Computed values

CaNiGe2 (Cmcm)
functional: r²SCAN
spectral width of the indefinite-permittivity range: 0.00 eV
interband ε_2 averaged over 800–2500 nm: 24

C15H8O4 (P-1)
functional: r2SCAN+rVV10
2p orbital population per C atom (occupied states): 2.6
normalized first moment of the occupied C 2p projected density of states about the VBM: -4.88 eV
1s orbital population per H atom (occupied states): 0.7
normalized first moment of the occupied H 1s projected density of states about the VBM: -5.84 eV
2p orbital population per O atom (occupied states): 4.6
normalized first moment of the occupied O 2p projected density of states about the VBM: -3.71 eV